When Ag4PbSI4 (P63mc) is calculated with r2SCAN, the crystallographic density Dx is 5.77 g/cm^3, the energy relative to competing phases is 33 meV atom⁻¹ and the E_coh is 2.58 eV per atom.
We ran DD-r2SCANH with spin-orbit coupling on SnTi2SrO6 (R3m, no. 160) and found that its calculated bandgap energy is 2.87 eV.
When RhCaRbH6 (R3m, no. 160) is calculated with r2SCAN, the magnetic moment per atom is 0.00 μB per atom.
We ran r2SCAN on ThSnAs (P4/nmm) and found that its crystallographic density Dx is 8.91 g/cm^3, its energy relative to competing phases is 65 meV atom⁻¹, its E_coh is 5.03 eV per atom and its density of states at the Fermi energy is 0.58 per eV per atom.